First-principles data

We ran r²SCAN-D4/SMD//B3LYP-D4 on the aqueous cleavage of the Si-N bond of Si(OH)2F-NHSiH3 (a cluster model of silicon nitride) by OH⁻ (3 further explicit waters, etchant at 1 mol/L, associative path) (remark: this method missed its lab check; the change with temperature is unreliable; ωB97M-V's Si-N barriers are far below those from measured etch rates) and found that its log10 of the Eyring rate per bond in s⁻¹ (80 °C, 1 mol/L of etchant) is 5.3.